Calculated properties

formula & symmetry & system & functional & remark & result \\
\hline
Li2ZnSi & P63/mmc & r2SCAN structure & LAK + Boltzmann transport with a constant relaxation time & the same calculation in r2SCAN missed its lab check on Hall coefficients for a constant mean free path; so anisotropic that a polycrystal's value can lie far from the mean & ordinary R$_H$ at 295 K (H ∥ a, low-field limit, negative if electron-like) -30.4 ×10⁻¹⁰ m³/C; low-field ordinary Hall coeff. (295 K, B ∥ c, n-type negative) 13.6 ×10⁻¹⁰ m³/C; orientationally averaged weak-field ordinary Hall coefficient at 295 K -15.7 ×10⁻¹⁰ m³/C \\
amorphous form of InGaZnO$_4$ & - & O atom (bonded to 3 Ga; 2.92 Å from the defect) at an O vacancy (charge 0; the missing O was bonded to 2 Ga and 1 Zn; nearest metals Ga at 2.3 Å, Zn at 2.7 Å, Ga at 3.1 Å, Ga at 3.2 Å and Zn at 3.5 Å) & HSE06 on r²SCAN geometries & such values missed their lab check; a learned potential made the glass; includes a lasting rearrangement of the glass & ¹⁷O quadrupolar coupling constant C_Q 5.43 MHz \\
Cr + Zn system (two neutral atoms in free space) & - & lowest electronic state found, interaction energy divided by the bare nuclear Coulomb repulsion & scalar-relativistic r²SCAN & not checked against measurements & screening function at an interatomic distance of 1.2 Å 0.00430; screening function at an interatomic distance of 1.3 Å 0.00310; screening function at an interatomic distance of 1.4 Å 0.00223; screening function at an interatomic distance of 1.5 Å 0.00159; screening function at an interatomic distance of 1.6 Å 0.00113; screening function at an interatomic distance of 1.8 Å 0.000529 \\
gas-phase reaction Zr(NCO)(OMe)3 → Zr(OMe)3 + NCO & - & - & ωB97M(2)//PBE0-D3(BJ) & not checked against measurements & bond dissociation energy at 298 K (as an enthalpy) 508.6 kJ mol⁻¹ \\
amorphous indium gallium zinc oxide with an atomic ratio of In:Ga:Zn = 1:1:4 & - & Zn atom (neighbours O at 1.93, 1.93 and 2.03 Å; H at 1.66 Å; nearest metal Zn at 2.92 Å; 1.66 Å from the defect) at an O vacancy holding two H (charge 0; as two H on metals; the missing O was bonded to 4 Zn; nearest metals Zn at 1.9 Å, Zn at 2.0 Å, Zn at 2.1 Å, Zn at 2.1 Å and Zn at 3.7 Å) & LAK ΔSCF on r²SCAN geometries & not checked against measurements; a learned potential made the glass; includes a lasting rearrangement of the glass & Zn 2p core-level shift (CLS) from the mean Zn binding energy in the pristine film -0.05 eV \\
gaseous Co(OMe)2 & - & name: dimethoxocobalt & binary-encounter-Bethe (BEB) theory on Hartree-Fock orbitals with an ωB97M-V threshold & not checked against measurements; Hartree-Fock's electronic state may differ from DFT's & electron-impact total ionization cross section (TICS) at 10 eV 0.0528 Å²; electron-impact total ionization cross section (TICS) at 12 eV 0.284 Å²; electron-impact total ionization cross section (TICS) at 15 eV 1.21 Å²; electron-impact total ionization cross section (TICS) at 20 eV 3.30 Å²; electron-impact total ionization cross section (TICS) at 30 eV 6.87 Å²; electron-impact total ionization cross section (TICS) at 50 eV 10.3 Å² \\
gaseous AsMe2(iPr) & - & name: isopropyldimethylarsine & ωB97X-D3(BJ) & - & minimum center–ligand bond length r(As–C) 1.958 Å; center-to-ligand d$_{max}$(As–C) 1.972 Å; smallest angle between two As–C bonds at the same As atom 96 deg; largest C–As–C bond angle 98 deg \\
gas-phase ion-pair formation e⁻ + CrO2Me2 → Cr(O)Me2⁺ + O⁻ + e⁻ & - & - & B2GP-PLYP-D3(BJ)//ωB97X-D3(BJ) & not checked against measurements; the double hybrid and the other functionals disagree; spin-contaminated & thermochemical onset at 0 K 13.55 eV \\
gas-phase reaction OsI$_2$⁻ → OsI + I⁻ & - & - & ωB97M-V//ωB97X-D3(BJ) & not checked against measurements; includes a large, rough spin-orbit shift & dissociation energy at 0 K 2.86 eV \\
low-cristobalite SiO$_2$(101) with 4.9 single silanol groups per square nanometre & - & reaction In-O-H* + Hf(NMe2)4 → In-O-Hf(NMe2)3* + HNMe2 (next cycle's ligand exchange; following O-H* + InMe3 → O-InMe2* + CH4 and then O-InMe2* + H2O → O-InMe(OH)* + CH4 and then O-InMe(OH)* + H2O → O-In(OH)2* + CH4; the grafted In is bonded to one O and one OH of the surface), 1.63 nm² supercell & ωB97M-V//r²SCAN+rVV10 & r2SCAN+rVV10 missed its lab check on barriers; a barrierless path may exist; a lower path may exist & activation energy from the adsorbed state 0.62 eV; ΔE$_{TS}$ with reactants at infinite separation as reference -1.75 eV; reverse reaction barrier relative to the adsorbed product state 1.15 eV; overall reaction barrier, maximum energy rise from any state to a subsequent state, including product desorption 1.50 eV \\
HCl-covered hydroxylated α-Al$_2$O$_3$(0001) (bridging OH 15.3 nm⁻², HCl 2.9 nm⁻²) & - & reaction HCl(g) → HCl(surface, split or whole), 1.37 nm² supercell & RPBE//r²SCAN+rVV10 & not checked against measurements & average ΔE of reaction over the coverage range from zero to the present coverage -0.31 eV; mean energy of reaction for raising the coverage from 1.5 per nm² to this value -0.20 eV \\
Sn adatom on free-standing h-BN monolayer containing a four-atom nanopore (one N and its three nearest neighbours) with one H attached to each of its 6 rim atoms & - & at the top of the penetration barrier & r²SCAN+rVV10 & - & atom-to-midplane distance of the sheet 0.48 Å; QTAIM charge of Sn 0.05 e; Hirshfeld magnetic moment of Sn 0.00 μB; total magnetic moment 0 μB; nearest-neighbour Sn–H distance 2.28 Å; nearest-neighbour Sn–N distance 2.44 Å \\
Si(100)-(2×1), with one H on each dimer atom & - & C atom (in CO; bonded to O, and to 2 Si of the surface) of reacted CO (inserted into a surface Si-Si bond), coverage 0.85 per nm² & HSE06 ΔSCF on r²SCAN+rVV10 geometries & other products may be lower; less sure, as electrons probably drifted into a level that the hole pulls down & E$_B$(C 1s) (adsorbate-free surface E$_{vac}$ = 0, calibrated to one experimental line) 290.41 eV \\
gaseous SnH2(vinyl)⁻ & - & anion of: dihydrido(vinyl)tin & ωB97M-V//ωB97X-D3(BJ) & - & lowest-energy spin multiplicity 1 \\
cubic calcium difluoride & - & Cu at an interstitial site, in the most stable geometry along its diffusion pathway & HSE06 & not checked against measurements & relaxation volume for q = +1, E$_F$ at the VBM 8.7 Å3; relaxation volume in charge state +1 with the Fermi level at the conduction band minimum 20.9 Å3 \\
gas-phase reaction As(vinyl)3 → AsH(vinyl)2 + C2H2 & - & - & PBE0-D3(BJ) & not checked against measurements & 298 K reaction enthalpy 178.4 kJ mol⁻¹; entropy change of the reaction at 298 K and 1 bar 146 J/(mol K) \\
amorphous In-Ga-Zn oxide (In:Ga:Zn = 1:3:6) & - & Zn atom (bonded to 4 O; 3.51 Å from the defect) at an O vacancy (charge +2; the missing O was bonded to 2 Ga and 1 Zn; nearest metals Ga at 1.8 Å, Zn at 2.0 Å, Ga at 2.7 Å, Zn at 3.0 Å and Zn at 3.5 Å) & r2SCAN & not checked against measurements; a learned potential made the glass; includes a lasting rearrangement of the glass; without the cell's charged background, about 0.2 eV higher per unit of positive charge; with the core hole its sign may differ & initial-state contribution to the Zn 1s binding energy shift from the average over Zn atoms in the defect-free film 0.25 eV; Zn 1s binding energy shift in the initial-state approximation, relative to the same atom without the defect 0.07 eV \\
GaN (P63mc) with Si on 1.39% of the Ga sites (6.1×10²⁰ cm⁻³) & - & periodic array of neutral dopants, at the undoped r2SCAN lattice, no spin-orbit coupling & TASK on r²SCAN geometries & not checked against measurements & number of free electrons donated by each dopant atom 1 \\
titanium monosilicide (TiSi) & Pnma & isolated 1.25 nm thick (001) slab, film of 20 atomic layers at 300 K, two Si/Ti surface layers, each 1.13 Å from the adjacent Si/Ti layer as cleaved, current flow parallel to [010], from atomic-sphere projection weights & r2SCAN & - & proportion of the total ballistic conductance G$_{bal}$ in atomic plane 7 from the top (a plane of silicon) 0.7 %; proportion of the total ballistic conductance G$_{bal}$ in atomic plane 8 from the top (a plane of titanium) 7.9 %; proportion of the total ballistic conductance G$_{bal}$ in atomic plane 9 from the top (a plane of titanium) 8.6 %; proportion of the total ballistic conductance G$_{bal}$ in atomic plane 10 from the top (a plane of silicon) 0.5 % \\
the aqueous half-reaction [PtCl3(OH)2(H2O)]⁻ + 2 H⁺ + 2 e⁻ ⇌ [PtCl3(H2O)]⁻ + 2 H2O & - & - & DLPNO-CCSD(T)/CBS//B3LYP-D4 plus ωB97M-V/SMD solvation with no outer waters & the same calculation in ωB97M-V/SMD missed its lab check; the method's mean absolute error on like measurements is 0.29 V; a species may have a lower form & standard electrode potential relative to the standard hydrogen electrode (SHE) 1.22 V \\
borophosphosilicate glass with three B and two P to 14 Si (modelled as Si28B6P4O75) & - & reaction P=O + NH3 → P(NH2)-OH of one molecule with one P=O bond, at one 1.45 Å bond picked for a low transition state, with the attacked P bonded to O at 1.45, O at 1.56, O at 1.57 and O at 1.58 Å, and the double bond's O to P at 1.45 Å, the 2nd of 2 such, in the product & r²SCAN+rVV10 & the glass is a bond-switching model & distance from the attacked P to the double bond's O 1.61 Å; separation between the P under attack and the incoming molecule's N 1.73 Å; internuclear distance r from the transferred H to the N of the attacking molecule 2.32 Å; distance from the double bond's O to the transferred H 0.97 Å \\
elementary step SiHI$_3$* → SiHI$_2$* + I* at the Co/Si-terminated (100) surface of CoSi & - & - & rev-vdW-DF2 & this method missed its lab check; an adsorbate has partly split; the barrier may be too low, as DFT didn't follow the whole path; it probably has a faster way to split & activation energy from the adsorbed reactant 0.26 eV \\
breaking of the Si-N bond by NH$_2$O⁻(aq) in SiN_x modeled as the cluster Si(NH$_2$)$_2$(OH)-NHSiH$_3$ & - & 3 extra explicit H2O, [etchant] = 1 M, associative pathway & ωB97M-V/C-PCM//B3LYP-D4 & this method missed its lab check; the change with temperature is unreliable; ωB97M-V's Si-N barriers are far below those from measured etch rates & log10 of the pseudo-first-order Eyring rate constant per bond in s⁻¹ at 80 °C and 1 mol/L etchant 3.0 \\
O vacancy near the amorphous HfO$_2$/amorphous InGaZnO$_4$ interface & - & 0.0 Å into the amorphous HfO2 from interface 1, total charge +2, reaction: H in the O vacancy + H on a nearby anion → the vacancy + H2 & HISS & one path at one site in one model; may include a change elsewhere in the stack; not checked against measurements & forward reaction barrier 1.69 eV \\